Relaxed structures from a DFT study of these cases:
- N on O's site with added H near the interface of amorphous Al2O3 on β-Ga2O3(-201)
- N on O's site near the interface of amorphous Al2O3 on β-Ga2O3(-201)

They can include metastable forms and reference structures, such as a clean host or a free molecule. Learned potentials proposed many of the starting structures, and made any amorphous part.

A periodic cell (Al48Ga60HNO161), relaxed in HSE06:
271
Lattice="10.5862 0 0 0.3246 10.5813 0 0 0 25.3893" pbc="T T T"
Al 0.461 9.938 0.025
Ga 5.967 8.688 0.113
Ga 3.671 6.661 0.215
Ga 9.873 2.256 0.35
Ga 7.832 0.148 0.421
Ga 1.684 4.238 0.436
O 3.371 4.858 0.814
O 5.444 6.946 0.769
O 7.604 9.08 1.021
O 0.985 2.671 1.073
O 0.396 5.518 1.066
O 4.761 9.956 1.102
O 9.592 0.469 1.172
O 3.881 1.91 1.237
O 6.204 4.018 1.156
O 8.39 6.135 1.164
O 6.649 1.436 1.259
O 2.61 7.693 1.288
O 10.487 8.495 1.312
O 1.845 10.428 1.316
O 8.814 3.387 1.413
Ga 6.45 5.891 2.009
Ga 4.336 3.765 2.079
Ga 2.072 1.604 2.228
Ga 1.037 7.191 2.246
Ga 8.688 8.03 2.179
Ga 3.213 9.279 2.16
Ga 5.064 0.796 2.413
Ga 7.267 2.904 2.476
Ga 9.376 4.949 2.476
Ga 10.842 10.111 2.624
O 4.932 5.317 3.111
O 7.113 7.368 3.138
O 2.757 3.217 3.151
O 3.313 0.389 3.295
O 5.502 2.528 3.33
O 9.893 6.718 3.258
O 7.664 4.64 3.358
O 2.073 6.032 3.427
O 4.287 8.187 3.413
O 1.482 8.834 3.408
O 9.25 9.457 3.44
O 0.619 1.083 3.475
O 6.453 10.257 3.503
O 8.323 1.769 3.595
O 10.521 3.93 3.565
Ga 3.783 6.498 3.953
Ga 5.985 8.538 4.008
Ga 7.79 0.106 4.15
Ga 10.005 2.268 4.145
Ga 1.657 4.36 4.066
Ga 9.763 6.877 5.131
Ga 3.199 0.518 5.155
Ga 5.382 2.646 5.19
Ga 7.566 4.765 5.208
Ga 1.388 8.95 5.248
O 4.9 0.957 5.706
O 7.079 3.079 5.742
O 9.272 5.203 5.717
O 0.857 7.275 5.736
O 3.075 9.427 5.739
O 1.504 4.483 5.931
O 3.676 6.6 5.861
O 5.872 8.702 5.891
O 7.692 0.254 5.99
O 2.071 1.709 5.97
O 9.88 2.386 5.993
O 4.235 3.834 5.953
O 6.419 5.955 5.953
O 8.62 8.048 5.951
O 10.804 10.159 5.986
Ga 4.858 5.382 6.946
Ga 4.104 8.349 6.937
Ga 0.51 1.133 6.983
Ga 8.11 2.028 7.008
Ga 2.683 3.25 6.976
Ga 10.295 4.142 6.984
Ga 1.906 6.23 6.955
Ga 7.06 7.486 6.955
Ga 9.239 9.586 6.978
Ga 6.259 10.482 6.967
O 2.526 7.784 7.941
O 9.32 0.776 7.995
O 6.545 1.449 7.989
O 0.921 2.905 7.995
O 8.73 3.58 7.993
O 3.109 5.026 7.989
O 0.349 5.666 7.99
O 5.279 7.127 7.977
O 7.465 9.228 7.981
O 4.714 9.896 7.957
O 1.549 0.061 8.214
O 3.726 2.187 8.208
O 5.9 4.322 8.213
O 8.092 6.422 8.213
O 10.269 8.53 8.229
Ga 3.245 0.502 8.762
Ga 5.404 2.65 8.777
Ga 7.584 4.761 8.806
Ga 9.783 6.849 8.789
Ga 1.386 8.96 8.769
Ga 9.213 0.913 9.848
Ga 5.177 7.246 9.848
Ga 7.354 9.347 9.839
Ga 0.799 3.045 9.858
Ga 2.992 5.146 9.863
O 0.318 1.355 10.397
O 2.503 3.463 10.402
O 4.685 5.576 10.432
O 6.87 7.677 10.414
O 9.019 9.834 10.443
O 3.121 0.627 10.619
O 8.057 2.141 10.577
O 5.312 2.755 10.647
O 10.227 4.238 10.634
O 4.012 8.429 10.623
O 1.261 9.082 10.626
O 6.162 10.549 10.557
O 7.485 4.899 10.669
O 1.84 6.332 10.668
O 9.681 6.992 10.653
Ga 6.509 1.491 11.529
Ga 1.364 0.278 11.62
Ga 4.641 9.981 11.633
Ga 3.538 2.404 11.669
Ga 8.67 3.659 11.665
Ga 5.712 4.529 11.722
Ga 0.265 5.764 11.684
Ga 7.896 6.627 11.708
Ga 2.461 7.869 11.663
Ga 10.095 8.731 11.661
O 1.98 1.813 12.629
O 10.724 10.283 12.617
O 4.692 1.165 12.713
O 6.945 3.349 12.746
O 4.131 3.958 12.661
O 6.324 6.08 12.7
O 8.533 8.168 12.653
O 2.875 9.606 12.667
O 9.729 2.587 12.826
O 9.129 5.426 12.772
O 0.688 7.54 12.785
O 5.678 8.904 12.834
N 7.456 0.527 12.906
O 1.304 4.684 12.856
O 3.463 6.843 12.955
Ga 9.243 0.899 13.336
Ga 0.827 3.008 13.391
Ga 7.372 9.341 13.403
Ga 2.97 5.15 13.459
Ga 5.159 7.273 13.468
H 7.019 1.014 13.688
Al 2.786 9.739 14.434
Al 4.626 1.227 14.511
Al 6.88 3.429 14.538
Al 9.141 5.509 14.594
Al 0.558 7.655 14.599
O 4.44 10.166 14.944
O 6.275 1.783 14.998
O 1.294 0.253 15.147
O 8.543 3.893 15.075
O 0.187 5.99 15.118
O 9.097 1 15.193
O 0.734 2.916 15.217
O 5.657 4.554 15.226
O 2.157 8.248 15.161
O 2.872 5.05 15.267
O 8.014 6.687 15.32
O 5.336 7.386 15.314
O 7.262 9.491 15.265
O 3.513 2.325 15.37
O 9.983 8.769 15.404
Al 6.435 6.095 15.937
Al 1.842 1.72 16.017
Al 4.053 3.913 16.115
Al 7.298 0.685 16.151
Al 9.638 2.736 16.199
Al 5.564 9.064 16.161
Al 10.501 10.37 16.172
Al 1.36 5.172 16.448
Al 8.454 8.304 16.424
O 7.958 2.276 17.048
Al 2.333 8.326 16.964
O 5.638 0.138 17.059
O 0.111 1.385 17.128
O 10.488 4.179 17.182
O 1.499 6.799 17.347
O 6.744 8.081 17.341
O 3.946 9.056 17.256
O 8.711 10.221 17.252
O 2.66 4.203 17.44
O 6.926 5.259 17.4
O 2.6 1.039 17.549
O 1.034 9.471 17.453
O 5.093 3.525 17.675
O 9.304 7.203 17.707
Al 4.087 0.142 17.913
Al 6.972 3.412 18.086
Al 1.074 0.435 18.288
Al 8.209 5.95 18.363
Al 3.814 4.124 18.737
Al 0.323 7.423 18.691
Al 7.785 0.53 18.84
Al 10.216 4.107 18.911
O 8.464 4.258 18.972
Al 6.625 8.267 19.115
O 6.625 1.916 19.165
O 10.693 5.748 19.556
O 2.103 7.909 19.628
O 4.364 0.444 19.662
O 4.17 5.567 19.675
O 7.479 6.804 19.724
O 4.92 8.341 19.713
O 7.541 9.626 19.716
O 9.133 0.683 19.906
O 0.454 2.876 19.861
O 10.302 8.586 19.924
O 1.156 0.178 19.957
O 3.479 2.941 20.004
Al 3.605 7.181 20.124
Al 5.212 2.067 20.277
Al 1.929 3.067 20.82
Al 1.229 9.107 20.843
Al 4.41 9.714 20.793
Al 10.519 1.274 20.909
Al 9.058 9.6 20.873
O 5.802 3.718 20.973
Al 5.024 5.299 21.347
Al 0.317 5.817 21.304
Al 7.982 6.492 21.397
O 1.657 4.657 21.668
O 9.232 5.232 21.838
O 4.089 6.864 21.805
O 2.912 9.427 21.763
O 8.646 8.026 21.924
O 10.597 10.237 21.923
O 5.403 1.472 21.971
O 1.56 1.826 21.956
O 0.9 7.314 22.003
O 6.403 6.24 22.077
O 5.536 9.321 22.083
O 9.487 2.205 22.244
O 8.142 10.534 22.332
Al 6.156 0.066 22.749
Al 5.601 3.131 22.762
O 4.282 4.407 22.768
Al 5.48 7.647 22.823
Al 8.882 3.731 22.903
Al 9.26 0.642 23.218
Al 2.641 4.759 23.167
O 7.185 3.692 23.492
Al 3.101 9.41 23.553
Al 1.728 1.72 23.678
Al 0.973 7.369 23.732
Al 8.622 8.299 23.668
O 6.914 7.972 23.983
O 3.046 0.532 24.099
O 2.048 3.41 24.146
O 2.191 6.133 24.212
O 9.86 7.043 24.24
O 4.264 8.161 24.184
O 1.525 8.949 24.261
O 0.233 1.026 24.36
O 5.265 2.413 24.406
O 9.739 4.151 24.411
O 9.415 9.726 24.405
O 6.186 10.497 24.5
O 8.257 1.669 24.682
Al 4.483 0.968 25.144
Al 6.812 2.871 25.147
Al 9.58 5.66 25.297
